Computed values

Within DFT-r2SCAN, PtLiF6 (No. 148) is found to have a saturation magnetic polarisation Js of 0.12 T and a spin polarisation at the Fermi level of -100 %.
MnBi6Se10 (No. 166) was studied in r²SCAN+rVV10, where its saturation magnetic polarisation Js equals 0.12 T.
Within r²SCAN+U+rVV10, VInNa2Cl6 (No. 1) is found to have a saturation magnetic polarisation Js of 0.092 T.
Au5TiSc4 (No. 123) was studied in DFT-r2SCAN, where its saturation magnetic polarisation Js equals 0.094 T and its spin polarisation at the Fermi level equals 6 %.
Ir3Ce (No. 194) was studied in DFT-r2SCAN, where its saturation magnetic polarisation Js equals 0.013 T and its spin polarisation at the Fermi level equals 3 %.
Pt2Ni5Co (No. 12) was studied in DFT-r2SCAN, where its saturation magnetic polarisation Js equals 0.81 T and its spin polarisation at the Fermi level equals -73 %.
Within r²SCAN+U, VCrMgO4 (No. 74) is found to have a saturation magnetic polarisation Js of 0.16 T.
Tl2U3NpO12 (R-3m) was studied in r²SCAN+U, where its saturation magnetic polarisation Js equals 0.097 T.